First-principles data

crystal & system & theory & remark & result \\
\hline
amorphous Ga-Zn oxide (Ga:Zn = 2:1) & Ga atom (bonded to 4 O at 1.85 to 1.87 Å), defect-free, quenched sample 6 & HSE06 on r²SCAN geometries & such values missed their lab check; a learned potential made the glass & ⁷¹Ga quadrupole coupling constant (C_Q) 7.0 MHz \\
amorphous Ga-Zn-O with Ga:Zn = 5:1 & Ga atom (bonded to 5 O at 1.86 to 2.17 Å), defect-free, quenched sample 5 & DFT-r2SCAN & such values missed their lab check; a learned potential made the glass & ⁷¹Ga quadrupole coupling constant (C_Q) -19.1 MHz; EFG asymmetry parameter η 0.59 \\
amorphous multicomponent oxide with In, Ga and Zn cations in a mole ratio of 2:3:1 & Ga atom (bonded to 5 O at 1.89 to 2.13 Å), defect-free, quenched sample 5 & DFT-r2SCAN & such values missed their lab check; a learned potential made the glass & ⁷¹Ga quadrupole coupling constant (C_Q) 9.0 MHz; EFG asymmetry parameter η 0.52 \\
amorphous multicomponent oxide with In, Ga and Zn cations in a mole ratio of 3:2:1 & Ga atom (with a share of the trapped electrons; neighbours O at 1.83, 1.88 and 1.95 Å; nearest metal In at 2.63 Å; 2.48 Å from the defect) at an O vacancy (charge 0; the missing O was bonded to 1 In, 1 Ga and 1 Zn; nearest metals Zn at 2.1 Å, In at 2.3 Å, Ga at 2.5 Å, Ga at 2.6 Å and Zn at 3.2 Å) & HSE06 on r²SCAN geometries & such values missed their lab check; a learned potential made the glass; the sign means little, as η is near 1 & ⁷¹Ga quadrupole coupling constant (C_Q) 14.5 MHz; EFG asymmetry parameter η 0.83 \\
amorphous In-Ga-O with In:Ga = 1:5 & Ga atom (bonded to 4 O at 1.83 to 1.89 Å), defect-free, quenched sample 6 & HSE06 on r²SCAN geometries & such values missed their lab check; a learned potential made the glass & ⁷¹Ga quadrupole coupling constant (C_Q) -16.8 MHz \\
amorphous In-Ga-O with In:Ga = 1:2 & Ga atom (bonded to 4 O at 1.77 to 1.97 Å), defect-free, quenched sample 6 & HSE06 on r²SCAN geometries & such values missed their lab check; a learned potential made the glass & ⁷¹Ga quadrupole coupling constant (C_Q) -29.1 MHz \\
amorphous Ga2O3 & Ga atom (bonded to 4 O; 3.76 Å from the defect) at an O vacancy holding two H (charge +2; as one H on metal and a hydroxyl; the missing O was bonded to 3 Ga; nearest metals Ga at 1.7 Å, Ga at 2.1 Å, Ga at 2.9 Å, Ga at 3.3 Å and Ga at 3.4 Å) & LAK on r²SCAN geometries & such values missed their lab check; a learned potential made the glass & ⁷¹Ga quadrupole coupling constant (C_Q) -26.4 MHz \\
amorphous multicomponent oxide with In, Ga and Zn cations in a mole ratio of 1:4:1 & Ga atom (bonded to 4 O; 3.73 Å from the defect) at interstitial H (charge +1; as a hydroxyl; nearest metals Ga at 2.3 Å, Ga at 2.4 Å, Zn at 2.5 Å, Zn at 2.6 Å and Ga at 3.1 Å) & LAK on r²SCAN geometries & such values missed their lab check; a learned potential made the glass & ⁷¹Ga quadrupole coupling constant (C_Q) -11.8 MHz \\
amorphous Ga-Zn oxide (Ga:Zn = 1:1) & Ga atom (bonded to 4 O; to 5 O without the defect; 2.29 Å from the defect) at an O vacancy holding one H (charge -1; as H on metal; the missing O was bonded to 2 Ga and 2 Zn; nearest metals Ga at 1.7 Å, Zn at 2.1 Å, Ga at 2.3 Å, Zn at 2.4 Å and Zn at 2.8 Å) & LAK on r²SCAN geometries & such values missed their lab check; a learned potential made the glass; it may ionize in a larger cell; metals trap two of the electrons & ⁷¹Ga quadrupole coupling constant (C_Q) -20.4 MHz \\